Computed values

When a SnTi electrode on amorphous Al2O3 is calculated with r²SCAN (remark: a learned potential made the glass; this method failed a lab check: effective work function on HfO₂), the gate electrode EWF is 4.101 eV. We ran r²SCAN on a crystalline WZr electrode on amorphous ZrO2, with 7 interfacial O atoms per nm² (remark: a learned potential made the glass; this method failed its lab check) and found that its gate electrode EWF is 3.821 eV. When a crystalline TiWC2 electrode on amorphous HfO2 is calculated with r²SCAN (remark: a learned potential made the glass; this method failed its lab check), the gate electrode EWF is 4.287 eV. We ran r²SCAN on Pd3Ta on amorphous SiO2 (remark: a learned potential made the glass) and found that its gate electrode EWF is 4.375 eV, its vacuum work function of the electrode cleaved from the insulator is 4.501 eV and its unrelaxed W_sep is 0.491 J/m². When a crystalline Hf3TiC4 electrode on amorphous ZrO2, with 2 interfacial O atoms per nm² is calculated with r²SCAN (remark: a learned potential made the glass; this method failed its lab check), the gate electrode EWF is 3.364 eV. We ran r²SCAN on a largely disordered OsTl electrode on amorphous HfO2, with 7 interfacial O atoms per nm² (remark: a learned potential made the glass; this method failed its lab check) and found that its gate electrode EWF is 5.123 eV. We ran r²SCAN on a HfY electrode on amorphous ZrO2 (remark: a learned potential made the glass; this method failed a lab check: effective work function on HfO₂) and found that its gate electrode EWF is 3.639 eV. We ran r²SCAN on a crystalline TaZrC2 electrode on amorphous ZrO2, with 7 interfacial O atoms per nm² (remark: a learned potential made the glass; this method failed its lab check) and found that its gate electrode EWF is 3.630 eV. When a crystalline Re3Ni electrode on amorphous ZrO2, with 7 interfacial O atoms per nm² is calculated with r²SCAN (remark: a learned potential made the glass; this method failed its lab check), the gate electrode EWF is 5.191 eV. We ran r²SCAN on a crystalline IrMo electrode on amorphous Al2O3, with 7 interfacial O atoms per nm² (remark: a learned potential made the glass; this method failed its lab check) and found that its gate electrode EWF is 5.880 eV. We ran r²SCAN on NiSi3 on amorphous Al2O3 (remark: a learned potential made the glass; this method failed a lab check: effective work function on HfO₂) and found that its gate electrode EWF is 4.024 eV. When a largely disordered CdMo electrode on amorphous Al2O3, with 2 interfacial O atoms per nm² is calculated with r²SCAN (remark: a learned potential made the glass; this method failed its lab check), the gate electrode EWF is 3.993 eV. We ran r²SCAN on a crystalline MoTaC2 electrode on amorphous ZrO2, with 2 interfacial O atoms per nm² (remark: a learned potential made the glass; this method failed its lab check) and found that its gate electrode EWF is 4.816 eV. When a BeZr electrode on amorphous ZrO2 is calculated with r²SCAN (remark: a learned potential made the glass; this method failed a lab check: effective work function on HfO₂), the gate electrode EWF is 3.689 eV. We ran r²SCAN on a Fe3W electrode on amorphous SiO2 (remark: a learned potential made the glass) and found that its gate electrode EWF is 4.262 eV and its vacuum work function of the electrode cleaved from the insulator is 4.147 eV. We ran r²SCAN on a crystalline Ru3Pt electrode on amorphous ZrO2, with 2 interfacial O atoms per nm² (remark: a learned potential made the glass; this method failed its lab check) and found that its gate electrode EWF is 5.224 eV.